{"formula": "MnBeZn14Ge16As24P8", "sg": "P1, No. 1", "xc": "r²SCAN", "mean atomic volume [Å³ per atom]": 21.7}
{"formula": "Mg4Ti6O4N5", "sg": "Cmmm, No. 65", "xc": "r²SCAN", "G-modulus [GPa]": 149, "Young modulus [GPa]": 363}
{"formula": "MnO", "sg": "I-4m2, No. 119", "xc": "r²SCAN", "net magnetization [μ_B/atom]": 0.00}
{"formula": "Dy3CdO2(BH4)2Br4F (0001)", "sg": "P3, No. 143", "xc": "band alignment (HSE06, as a correction to r2SCAN+rVV10)", "remark": "4f levels left out", "minimum band offset relative to GaAs (HSE06) [eV]": 0.65, "HSE06 hole injection barrier from GaAs at the lowest-energy surface [eV]": 2.96, "conduction-band discontinuity with respect to GaAs (HSE06 hybrid functional, lowest-energy surface) [eV]": 0.65}
{"formula": "AgMg8Cd7Te16", "sg": "Pm", "xc": "r²SCAN", "mean atomic volume [Å³ per atom]": 34.3}
{"formula": "CsLaMgTe3", "sg": "Cmcm, No. 63", "xc": "r²SCAN", "density [g/cc]": 4.55, "energy above the lowest-energy combination of other phases [meV per atom]": -5, "E_coh per atom [eV atom⁻¹]": 3.73}
{"formula": "Rb4Hf11Te24", "sg": "P-31m, No. 162", "xc": "r2SCAN+rVV10", "net magnetization [μ_B/atom]": 0.00}
{"formula": "Ge4SiS6", "sg": "Cc, No. 9", "xc": "HSE06", "calculated E_g (direct) [eV]": 2.33, "calculated band gap in the presence of spin-orbit coupling [eV]": 2.15}
{"formula": "Mn2FeRh3PdIn", "sg": "Pmn21", "xc": "r²SCAN", "formation energy [eV atom⁻¹]": -0.42}
{"formula": "Mg2NiF6 (110)", "sg": "P42/mnm, No. 136", "xc": "the study of adsorption in HSE06+D4 (starting from r2SCAN's structures)", "CO adsorption energy (HSE06+D4) [eV]": -0.76}
{"formula": "bixbyite-type Zr2ON2 (110)", "sg": "Ibca, No. 73", "xc": "r²SCAN", "surface energy σ [J/m²]": 1.64}
{"formula": "CsAgHfTe2S", "sg": "P21/m", "case": "elements: metals", "xc": "r2SCAN+rVV10", "remark": "another defect is cheaper", "minimum site-exchange energy of two unlike atoms [eV]": 1.88}
{"formula": "Tl2Zr6N5", "sg": "P-3m1, No. 164", "xc": "r²SCAN", "net magnetization [μ_B/atom]": 0.00}
{"formula": "Cs3Ge3As", "sg": "R3m, No. 160", "xc": "HSE06", "net magnetization [μ_B/atom]": 0.00}
{"formula": "KDySiO4", "sg": "Pnma, No. 62", "xc": "r²SCAN", "remark": "4f moments left out", "net magnetization [μ_B/atom]": 0.00}
{"formula": "BaTiSe3", "sg": "Cmc21", "xc": "r²SCAN", "density [g/cc]": 5.31, "E_coh per atom [eV atom⁻¹]": 4.62, "DOS at the Fermi level [per eV per atom]": 0.044}
{"formula": "AgPS3", "sg": "C2/m, No. 12", "xc": "r2SCAN+rVV10", "K_0 [GPa]": 27}
{"formula": "Li4CoFe3O8", "sg": "Pmma, No. 51", "xc": "r²SCAN", "mean atomic volume [Å³ per atom]": 8.8}
{"formula": "Sc17Zr18Re", "sg": "C2, No. 5", "xc": "PBEsol", "net magnetization [μ_B/atom]": 0.00}
{"formula": "Sc2Tc3Si", "sg": "P63/mmc", "xc": "r²SCAN", "G-modulus [GPa]": 59, "Young modulus [GPa]": 160}
{"formula": "Cu2ZnSnS4", "sg": "I-42m", "xc": "HSE06", "calculated electronic band gap [eV]": 1.26}
{"formula": "Mo3Ni20B6", "sg": "Fm-3m", "case": "(311) surface, no spin", "xc": "PBEsol", "surface energy σ [J/m²]": 2.84}
{"formula": "Th2MgZnAs2N2", "sg": "P-4m2", "xc": "r²SCAN", "G-modulus [GPa]": 46, "Young modulus [GPa]": 115}
{"formula": "La3Cu3Bi4", "sg": "I-43d", "xc": "r²SCAN", "calculated electronic band gap [eV]": 0.45}